(101) surface of α-cristobalite SiO2 with a single-silanol density of 4.9 nm⁻², C atom (in C6H17HfN2O; bonded to 3 H and N; 3.1 Å above the adsorbate-free surface's top heavy atom) of the adsorbed product of the step O-Hf(NEtMe)3* + H2O → O-Hf(NEtMe)2(OH)* + HNEtMe (earlier: Hf(NEtMe)4 binds at O-H and loses NEtMe as HNEtMe), θ = 0.61 nm⁻² by PBEsol ΔSCF on r2SCAN+rVV10 geometries (remark: not checked against measurements; the product may have lower forms) -> core-level shift of C 1s, referenced to C bonded to 3 H and N in isolated Hf(NEtMe)4, mean of 4 such atoms 0.28 eV
hydroxylated m-HfO2(-111) with terminal and bridging OH coverages of 2.3 and 2.3 nm⁻², C atom (in C8H10O2Ru; bonded to 3 H and C; one of 2 alike) of the adsorbed product of the step Ru(dmbd)(CO)3 → Ru(dmbd)(CO)2* + CO (dmbd = 2,3-dimethylbutadiene), θ = 0.76 nm⁻² by PBEsol ΔSCF on r2SCAN+rVV10 geometries (remark: not checked against measurements; the product may have lower forms) -> core-level C 1s binding-energy shift (relative to C bonded to 3 H and C in gaseous Ru(dmbd)(CO)3) -1.20 eV
bare NiSi (010) substrate (Pnma axes, b < a, c), C atom (bonded to H, 2 C and Hf; one of 5 alike) of intact adsorbed HfCp(NMe2)3, θ = 0.44 nm⁻² by PBEsol ΔSCF on r2SCAN+rVV10 geometries (remark: not checked against measurements; the thin slab distorts; the surface is metastable, as it has a lower form; a charge-transfer final state, so the main line may lie higher) -> core-level C 1s binding-energy shift (relative to C bonded to H, 2 C and Hf in gaseous HfCp(NMe2)3, after adding the adsorbate-free surface's work function) 0.04 eV
(0001) face of beta-Si3N4 bearing 6.0 OH and 6.0 NH species per square nanometre, C atom (in C12H33HfN4; bonded to 2 H, N and C; one of 4 alike) of reacted Hf(NEtMe)4 (turned into C12H33HfN4 (with H from the slab, on O)), θ = 0.67 nm⁻² by r2SCAN ΔSCF on r2SCAN+rVV10 geometries (remark: not checked against measurements; the surface is metastable, as it has a lower form; other products may be lower) -> ΔBE(C 1s) vs. gas-phase TEMAHf (reference C bonded to 2 H, N and C) 0.18 eV, initial-state part of the C 1s binding-energy shift relative to C bonded to 2 H, N and C in gaseous Hf(NEtMe)4 0.98 eV, final-state term of the C 1s CLS (total minus initial-state part) relative to C bonded to 2 H, N and C in gaseous TEMAH -0.80 eV